derived from HSE06 under pressure (with r²SCAN's cells and pressures) gives Rh₂S₃ (R3̄c, no. 167) a −Δ(Eg,dir − Eg) at ΔV/V = +1% (HSE06) of 1 meV.
derived from HSE06 under pressure (with r²SCAN's cells and pressures) gives corundum-type Rh₂O₃ a −Δ(Eg,dir − Eg) at ΔV/V = +1% (HSE06) of 2 meV.
derived from HSE06 under pressure (with r²SCAN's cells and pressures) predicts that CoRhO3 (R3c) has a −Δ(Eg,dir − Eg) at ΔV/V = +1% (HSE06) of 1 meV.